{"compound": "IrCo2Al4", "space_group": "R-3m", "system": "(0001) surface, 19.4 Å film", "method": "HSE06", "computed band gap [eV]": 0.0}
{"compound": "tetragonal LaIrAl3 intermetallic", "space_group": "#107", "system": "Zr dopant on a La site (Zr_La), 1 in 5", "method": "PBEsol", "electronic density of states near the Fermi level (within about 0.4 eV) [states/eV per atom]": 0.572}
{"compound": "tetragonal magnesium cadmium telluride (MgCd3Te4)", "space_group": "#121", "system": "neutral vacancy on the Cd sublattice (V_Cd) (site 2 of 2), 32-atom cell", "method": "r²SCAN+rVV10", "computed largest energy gap near the Fermi level [eV]": 1.621, "computed E_gap (HOMO-LUMO) [eV]": 0.000}
{"compound": "rhombohedral barium nickel oxide (Ba6Ni5O15)", "space_group": "#155", "system": "Al dopant on a Ni site (Al_Ni) (site 3 of 3), 1 in 5", "method": "HSE06", "computed E_gap (HOMO-LUMO) [eV]": 2.044, "total magnetic moment per cell [Bohr magnetons]": 3, "maximum local spin moment [Bohr magnetons]": 1.923}
{"compound": "BeGeAs2", "space_group": "I-42d", "system": "(110) surface, 7.6 Å film", "method": "r²SCAN", "ionization potential (IP) [eV]": 5.3}
{"compound": "tetragonal Ba4CuZn intermetallic", "space_group": "#123", "system": "(101) surface plane, 11.5 Å film", "method": "HSE06", "electronic density of states near the Fermi level (within about 0.2 eV) [states/eV per atom]": 0.863}
{"compound": "Nb5Te4", "space_group": "I4/m", "method": "LDA", "remark": "doubtful: it includes the strain energy of another functional's geometry", "enthalpy of formation [eV atom⁻¹]": -0.4}
{"compound": "ZrNb3V8", "space_group": "P3m1", "system": "neutral Nb vacancy (next to 3 Nb, 12 V and 1 Zr), 36-atom cell, from the pure elements", "method": "PBEsol", "formation energy [eV]": 5.4}
{"compound": "monoclinic Sn5SiGe4", "space_group": "#8", "method": "r²SCAN", "enthalpy of formation [eV atom⁻¹]": 0.1}
{"compound": "orthorhombic KNa3OBr2", "space_group": "#71", "method": "PBEsol", "density [g cm⁻³]": 2.752, "average distance from each atom to its closest neighbor [Å]": 2.472, "a [Å]": 4.510, "lattice parameter b [Å]": 5.106, "c-axis length [Å]": 14.88, "average distance between each K atom and its closest neighbour [Å]": 2.553}
{"compound": "monoclinic RaCuB2O5", "space_group": "#5", "system": "Cr dopant on a Cu site (Cr_Cu), 1 in 6", "method": "PBE0", "computed E_gap (HOMO-LUMO) [eV]": 3.273, "total magnetic moment per cell [Bohr magnetons]": 9, "maximum local spin moment [Bohr magnetons]": 3.197}
{"compound": "wurtzite cadmium(II) sulfide", "system": "Hg dopant on a Cd site (Hg_Cd), 1 in 18", "method": "DD-RSH-CAM", "computed largest energy gap near the Fermi level [eV]": 2.684, "computed E_gap (HOMO-LUMO) [eV]": 2.684, "experiment": "undoped CdS (hexagonal, P63mc): band gap 2.42 eV"}
{"compound": "hexagonal manganese telluride (Mn2Te3)", "space_group": "#193", "system": "(10-11) surface plane, 6.1 Å film", "method": "PBEsol", "magnetization M [μ_B/atom]": 1.3}
{"compound": "monoclinic sodium lithium ruthenium oxide (NaLi3Ru4O8)", "space_group": "#12", "method": "MACE-MPA-0 (machine-learned potential)", "compression modulus [GPa]": 159}
{"compound": "monoclinic LaScGeO5", "space_group": "#15", "method": "GW (G0W0@r²SCAN)", "computed largest energy gap near the Fermi level [eV]": 6.266, "computed E_gap (HOMO-LUMO) [eV]": 6.266}
{"compound": "monoclinic calcium magnesium germanide (Ca3Mg4Ge4)", "space_group": "#12", "system": "neutral vacancy on the Ca sublattice (V_Ca) (13-fold site), 33-atom cell, from the pure elements", "method": "PET-OMAD-S (machine-learned potential)", "formation energy [eV]": 2.0}